Q: What does PBE+D3(BJ) give for CdPb$_2$CuO$_4$ in Pmm2 (at 6 GPa)?
A: The cell volume per atom is 14.2 Å^3/atom.

Task: estimate the PET-OMAD-S (machine-learned potential) result for MgSiSb$_2$ in I$\bar{4}$2d.
Answer: cell volume per atom 29.8 Å^3/atom